formula & symmetry & system & method & remark & result \\
\hline
orthorhombic ZnGa2O4 & Imma & neutral V_{Zn} center, 28-atom cell & PBEsol & - & M_tot per cell 2 μ_B; maximum local spin moment 0.212 μ_B \\
Ti4SnTe8 & I-4m2 & neutral Ti-on-Te antisite (3-fold site), 26-atom cell, from the pure elements & HSE06 & doubtful: it includes the strain energy of another functional's geometry & defect formation energy 2.55 eV \\
monoclinic Bi4S3O3 & Cc & - & BLYP+D3(BJ) & doubtful: it includes the strain energy of another functional's geometry & E_mix (ref. Bi2O3 and Bi2S3, both P31c) 118.2 meV per atom \\
monoclinic ordered Sn0.1Ge0.9 & Cm & In_{Ge} center (site 4 of 5), 1 in 27 & HSE06 & - & substitutional energy 0.69 eV \\
ScGaAlN3 & Cmc21 & neutral Sc-on-Al antisite, 24-atom cell, from the pure elements & optB86b-vdW & doubtful: it includes the strain energy of another functional's geometry & defect formation energy -0.01 eV \\
double perovskite Sr2CuOsO6(100) slab & - & 5.3 Å film & HSE06 & doubtful: it includes the strain energy of another functional's geometry & surface formation energy 0.69 J m⁻² \\
monoclinic ordered LiAl0.5Ga0.5Te2 & Pc & - & PBEsol & - & average nearest-neighbor distance around Te (CN = 4) 2.681 Å \\
orthorhombic Sr2CdSb2(100) slab & Cmc2_1 & 4.7 Å film & HSE06 & - & surface formation energy 0.66 J m⁻² \\
tetragonal ordered Cd0.2Hg0.8Se0.8Te0.2(100) slab & I-4m2 & 4.4 Å film & SCAN+rVV10 & - & calculated band gap 1.16 eV \\
monoclinic LiCaGaN2(010) slab & P2_1/c & 10.3 Å film & HSE06 & - & surface formation energy 1.40 J m⁻² \\
trigonal Ta2W4CN5 & P3m1 & neutral V_{C} center, 48-atom cell, from the pure elements & HSE06 & doubtful: it includes the strain energy of another functional's geometry & defect formation energy 1.48 eV \\
monoclinic ordered Hf0.5Ti0.5GeO4 & Pm & F_{O} center (site 7 of 8), 1 in 32 & r2SCAN & - & M_tot per cell 1 μ_B; maximum local spin moment 0.294 μ_B \\
orthorhombic Ti3GaC & Cmcm & - & HSE06 & - & electronic density of states near the Fermi level (within about 0.4 eV) 0.456 states/eV per atom \\
hexagonal WMoRu3Co3 & P-6m2 & Ni_{Ru} center, 1 in 9 & AM05 & - & electronic density of states near the Fermi level (within about 0.4 eV) 0.920 states/eV per atom \\
monoclinic ordered Mg0.75Hg0.25Se0.75Te0.25 & Pm & - & SCAN+rVV10 & - & calculated band gap 1.29 eV \\
monoclinic HfTaNb4B8 & C2/m & - & LDA & doubtful: it includes the strain energy of another functional's geometry & E_mix (ref. HfNb2B4 and TaNb2B4, both Immm) -3.401 meV per atom \\
trigonal ordered In0.125Ga0.875Te0.125Se0.875 & P3m1 & neutral In_{Ga} center (site 4 of 7), 48-atom cell & rVV10 & - & average outward relaxation of the first-neighbor shell around the defect 0.150 Å; largest atomic shift in the host crystal 0.150 Å \\
BaSrMgTaO6 & F-43m & K substituting for Sr, 1 in 4 & PBEsol & - & electronic density of states near the Fermi level (within about 0.4 eV) 0.758 states/eV per atom \\
tetragonal Mg5Pd4Sn & P4/mmm & In_{Mg} center (site 3 of 3), 1 in 20 & OFR2 & - & electronic density of states near the Fermi level (within about 0.4 eV) 0.329 states/eV per atom \\
monoclinic Ta5In & C2/m & Mo_{Ta} center (site 1 of 3), 1 in 20 & PBEsol & - & electronic density of states near the Fermi level (within about 0.4 eV) 0.848 states/eV per atom \\
cubic Tl2MnCl6 & Fm-3m & - & r2SCAN & - & calculated band gap 1.16 eV \\
tetragonal Sc2CdSe4 & I4_1/amd & Pb_{Sc} center, 1 in 8 & HSE06 & - & calculated widest gap in the density of states around EF 0.569 eV; calculated energy separation between the highest filled and lowest empty states 0.000 eV \\
Cs2TaCl6 & P-3m1 & - & PET-OMat-S (machine-learned potential) & - & Voigt–Reuss–Hill shear modulus 3.68 GPa; Young's modulus E in the Hill approximation 9.72 GPa; C11 21.92 GPa; C12 8.37 GPa; C13 3.31 GPa; C33 12.63 GPa \\
orthorhombic PtSnSe(100) slab & Pca2_1 & 6.3 Å film & HSEsol+SOC & doubtful: it includes the strain energy of another functional's geometry & surface formation energy 0.95 J m⁻² \\
tetragonal ordered ScAs0.125P0.375Sb0.5 & I4/mmm & - & mBEEF & - & electronic density of states near the Fermi level (within about 0.4 eV) 0.129 states/eV per atom \\
tetragonal ordered Cs0.5Li0.5Cl & P4/nmm & - & HSE06 & - & calculated widest gap in the density of states around EF 6.503 eV; calculated energy separation between the highest filled and lowest empty states 6.503 eV \\
Mn3Ru2CoAs3 & Amm2 & (010) surface, 22.0 Å film & r2SCAN+rVV10 & - & electronic density of states near the Fermi level (within about 0.2 eV) 0.424 states/eV per atom; spin polarisation in the vicinity of the Fermi level -4.12 %; maximum local spin moment 4.096 μ_B \\
monoclinic HfTa5W6 & C2/m & neutral Ta_{W} center (14-fold site), 24-atom cell & r2SCAN & - & electronic density of states near the Fermi level (within about 0.4 eV) 0.879 states/eV per atom \\
orthorhombic ordered Sc0.25In0.25Al0.5N & Pmm2 & Zn_{Al} center (site 1 of 2), 1 in 8 & LDA & - & calculated widest gap in the density of states around EF 1.177 eV; calculated energy separation between the highest filled and lowest empty states 0.000 eV \\
rhombohedral Mn2TiCrTe6 & R3 & neutral V_{Mn} center (next to 1 Cr and 6 Te), 30-atom cell & PBEsol+DMFT & - & largest lasting magnetic moment of any d shell in the paramagnetic regime 3.944 μ_B; largest instantaneous d-shell magnetic moment 4.038 μ_B \\
Rb2MnF5 & P4/mmm & neutral Rb vacancy, 32-atom cell, from the pure elements & PBEsol & - & defect formation energy 3.60 eV \\
Ca3Pd2Ag & P4/mmm & neutral Ca vacancy (13-fold site), 24-atom cell & r2SCAN & - & average outward relaxation of the first-neighbor shell around the defect -0.123 Å; largest atomic shift in the host crystal 0.800 Å \\